We ran r2SCAN on interstitial C in OsAl in Pm-3m (most stable site, C next to 2 Al and 4 Os) and found that its lowest of the three local vibrational mode energies of C (host atoms fixed) is 70 meV, its C vibrational energy ħω (middle of three modes, frozen host lattice) is 70 meV and its vibrational quantum hν of C in a rigid host (stiffest of three modes) is 106 meV. We ran optB88-vdW//rev-vdW-DF2 on Ti(CH3NCH2)(N(CH3)2)2Cp adsorbed on Si-terminated TiSi(210) (axes b < c < a) (remark: the same calculation in rev-vdW-DF2 missed its lab check; some starts fell apart, so it may be short-lived) and found that its formation energy relative to Ti(s), CH$_4$(g), NH$_3$(g) and H$_2$(g) is 8.22 eV. When CCHOH* + O* -> CCHO* + OH* on Ru (0001) is calculated with rev-vdW-DF2 (remark: not checked against measurements), the reaction energy for separately adsorbed reactants and products is 0.56 eV. When a freestanding 2.28 nm thick membrane with (111) surface orientation, made of molybdenum (Mo) in Im$\bar{3}$m (25 atomic layers thick, [10$\bar{1}$] transport direction, T = 300 K) is calculated with r2SCAN (remark: not checked against measurements), the ballistic conductance per unit width is 14.1 G₀/nm, the Sharvin conductance per unit cross section G$_{Sh}$/A is 0.479 ×10¹⁵ S/m², the (G$_{bal}$/A)/(G$_{bal}$/A)_bulk is 0.416 and the relative conductivity σ/σ$_{bulk}$ (constant-τ approximation, same τ for both) is 0.162. We ran HSE06 on r2SCAN+rVV10 geometries on Al/V co-substituted Pca2₁ ZrO$_2$ (Al on 9.38% of cation sites, V on 9.38% of cation sites) (zero stress, one Zr$_{26}$Al$_3$V$_3$O$_{64}$ SQS supercell, coherent switching path through the t-phase) (remark: not checked against measurements; the polar phase is strongly distorted; the tetragonal structure is distorted; the reversed state isn't stable) and found that its barrier to reach the tetragonal phase is 4.3 meV per formula unit. We ran ωB97X-D3(BJ) on gaseous NH2I (name: iodoamine) and found that its N(center)–H(ligand) distance is 1.016 Å, its distance between N and I is 2.048 Å, its ∠H–N–H is 106 degrees and its angle between the N–H and N–I bonds is 105 degrees. When the decomposition of surface-bound CH$_2$CO to surface-bound CH$_2$C and oxygen adatom on Ni(111) is calculated with harmonic transition-state theory on rev-vdW-DF2 (remark: this method missed its lab check on barriers), the decadic logarithm of the forward rate coefficient in s⁻¹ at 200 °C is 2.0, the decadic logarithm of the forward rate coefficient in s⁻¹ at 300 °C is 3.9, the decadic logarithm of the forward rate coefficient in s⁻¹ at 400 °C is 5.3, the log10 of the reverse reaction rate per site in s⁻¹ at unit coverages and 300 °C is 0.1 and the log10 of the probability of reaction per surface impingement from the gas at 300 °C is -1.6. We ran r2SCAN+rVV10 on MoF6 adsorbed on a-Si$_3$N$_4$ with 4.3 F/nm² and 4.3 NH/nm² (1.16 nm² supercell) (remark: one patch of a glass that a learned potential made; the slab has a lower form) and found that its supercell dipole moment change due to adsorption, positive when the positive end points to the vacuum is -0.30 e Å, its adsorption-energy ZPE correction is 0.05 eV and its adsorption entropy ΔS$_{ads}$ at 250 °C and 1 bar, harmonic approximation is -186 J/(mol K).